W substituting for Al at the Σ5 (210)[001] symmetric tilt grain boundary in L12 Al3Sc (one solute atom per 1.12 nm²) was studied in PBEsol (remark: not checked against measurements), where its energy of the solute at its most stable segregation site minus that on a substitutional site in bulk Al3Sc equals -0.78 eV.